Computed values

Compound, Symmetry, System, Theory, Remark, Result
bare amorphous Al2O3, -, "one impact of a neutral 35 eV Ar atom, incident along the normal, aimed at a point 0.1 Å from the middle of the widest gap between the top atoms, on a line that passes 0.60 Å from O 1.6 Å below the top and 1.78 Å from Al 1.7 Å below the top, slab at 0 K, at the moment of the greatest force on the projectile", r²SCAN+rVV10 on r²SCAN geometries, "not checked against measurements; one trajectory, not a mean; a learned potential made the glass", system potential energy measured from that of the unperturbed target and the free projectile 10.68 eV
niobium, Im-3m, "W_Nb at the 1/2⟨111⟩ screw dislocation, 1/2⟨111⟩ dislocation, line along ⟨111⟩, one defect every 8.5 Å along the dislocation", RPBE on PBEsol geometries, "the same calculation in r2SCAN missed its lab check in other metals; only the best place tried, as it's hardly bound or is repelled", binding energy to the dislocation (positive = attractive) -0.01 eV
chlorinated m-HfO₂(-111) with 9.2 Cl/nm², -, "reaction Hf* + Cl* + Hacnac(g) → Hf(acnac)* + HCl(g) (acnac = 4-iminopent-2-en-2-olate) at a top Hf atom (originally bonded to 4 O and 3 Cl), 1.31 nm² surface cell", r²SCAN+rVV10, not checked against measurements; includes the strain of a crowded layer; may include a rearrangement of the surface, energy change on ligand uptake -1.23 eV
isolated In adatom at the A step of stepped Al(111) (square microfacet), -, -, transition-state theory on RPBE with r²SCAN+rVV10's prefactor, "the same calculation in r2SCAN+rVV10 missed its lab check on barriers; only a scale, as the barrier is under 3 kT", per-path rate constant for adatom hopping on the terrace at 25 °C 4.3e+11 s⁻¹; per-path rate constant for adatom hopping on the terrace at 100 °C 5e+11 s⁻¹; per-path rate constant for adatom hopping on the terrace at 250 °C 6.1e+11 s⁻¹; per-path rate constant for adatom hopping on the terrace at 400 °C 6.7e+11 s⁻¹
4H-silicon carbide, -, "B_{C}-Ga_{Si} complex, 4H polytype, charge -1, spin 1/2, on the hexagonal site of Si and the quasi-cubic site of C, about Cs symmetry, nucleus: Ga with 3 C at 1.98 Å and 1 B at 2.12 Å, part of the defect, 2.12 Å from the atom with the most spin", hybrid DFT (HSE06), the isotropic part lacks core polarization, isotropic hyperfine parameter a(⁶⁹Ga) 84.9 MHz; ⁶⁹Ga anisotropic hyperfine parameter b (A∥ = a + 2b) 77.7 MHz
α-cristobalite SiO₂(101) surface with 4.9 single silanol groups per nm², -, "band of the Si-O stretch of OH bonded to Si (mixed with the bend of OH bonded to Si; motion of the slab's own bonds; 5 modes per cell) at the reacting site before the step O-SiMe3* + SiCl4 → O-SiCl3* + SiMe3Cl (earlier: SiMe3(NMe2) binds at O-H and loses NMe2 as HNMe2), cell area 1.6 nm²", r²SCAN+rVV10, -, mean bond distance of the stretching bonds 1.629 Å; Cartesian interatomic force constant along the bond 26.4 eV/Å²; participation of the named motion in the band 52 %
"NH₂/H-terminated AlN(10-10) (one NH₂ on each surface Al, one H on each surface N)", -, "band of the rock of NH2 bonded to Hf (2 modes per cell) at the reacting site after the step N-H* + N-Hf(NH2)3* → (N)2Hf(NH2)2* + NH3 (earlier: HfCl4 binds at N-H and loses Cl as HCl, then NH3 replaces the grafted group's Cl with NH2, releasing HCl (three times)), cell area 0.9 nm²", rev-vdW-DF2, "the product may have lower forms; less sure, as it couples to atoms that were held", intensity-weighted average harmonic wavenumber 540 cm⁻¹
gaseous LaH, -, name: lanthanum monohydride, binary-encounter-Bethe (BEB) theory on G0W0 levels//ωB97X-D3(BJ), not checked against measurements; spin-contaminated, electron collisional ionisation rate coefficient in a Maxwellian plasma with kT_e = 2 eV 5e-15 m³/s; electron collisional ionisation rate coefficient in a Maxwellian plasma with kT_e = 3 eV 1.7e-14 m³/s; electron collisional ionisation rate coefficient in a Maxwellian plasma with kT_e = 5 eV 5.1e-14 m³/s; electron collisional ionisation rate coefficient in a Maxwellian plasma with kT_e = 10 eV 1.3e-13 m³/s
β-Si₃N₄(0001) surface with 6.0 OH groups and 6.0 NH groups per nm², -, "etch step (*N)SiF3 + HF(g) + NH3(g) → *NH + NH3(g) + SiF4(g) (HF breaking the last Si-N back bond, with NH3 as the proton's relay; once the site has reacted with 2 HF), 1.50 nm² surface cell", transition-state theory on HSE06-D3(BJ)//r²SCAN+rVV10 with a ωB97M-V cluster correction, "r2SCAN+rVV10 missed its lab check on barriers; a higher saddle may lie on the way; a proton is already shared or passed in the adsorbed state; the adsorbed state has already changed a bond; the surface is metastable, as it has a lower form", decadic logarithm of the barrier-crossing rate constant in s⁻¹ from the adsorbed state at 250 °C 0.8
"Ru (0001) surface, no adsorbates", -, "etch step CHF3(g) → CHF2 (on 2 Ru) + F (on 1 Ru) (CHF3 breaking its C-F bond), 1.01 nm² surface cell", RPBE//r²SCAN+rVV10, not checked against measurements; a lower path may exist; its electronic state is in doubt, energy barrier from the adsorbed state 1.80 eV; transition-state energy relative to the separated reactants 2.04 eV; reverse activation energy 1.73 eV; max_(i<j) (Ej − Ei) along the reaction path 2.04 eV
A-lanthanum oxide, -, "Cr_{La}, charge -2, spin 5/2, about C1 symmetry, nucleus: Cr with 2 O at 2.03 Å, part of the defect and with the most spin", hybrid DFT (HSE06), "transition-metal guests' couplings missed their lab check; this charge is never the stable one; the ground state is unsure; the orbital term is left out, and may be large", isotropic ⁵³Cr hyperfine coupling constant -19.1 MHz; chromium-53 anisotropic hyperfine coupling T (A∥ = a_iso + 2T) -0.89 MHz
hexagonal gallium nitride, -, "Li_{Ga}-Beᵢ complex, charge +1, spin 1/2, about Cs symmetry, nucleus: Ga with 4 N at 1.93 to 1.95 Å, 1.95 Å from the atom with the most spin, mean of 2 alike", hybrid DFT (HSE06), -, CQ(⁶⁹Ga) 15.3 MHz; asymmetry parameter of the electric-field-gradient (EFG) tensor 0.24; net spin within the atom's Voronoi cell -0.007 electrons; net s-electron spin within the atom's projector augmented-wave sphere -0.006 electrons; local p-channel spin population (PAW-sphere projection) -0.012 electrons; d-projected spin magnetization within the atom's PAW sphere 0.009 electrons